TiSi2 (Fddd), free-standing 1.24 nm thick (010) film, with a the shortest axis and c the longest, 18 atomic layers, both faces Si-terminated and cut 0.72 Å above the next Ti layer, with 4.9 O atoms/nm² adsorbed in an ordered layer on the top face
functional: RPBE on rescaled r²SCAN geometries
remark: not checked against measurements
energy of adsorption per oxygen atom from 1/2 O₂, negative when bound, neglecting zero-point vibrations: -3.71 eV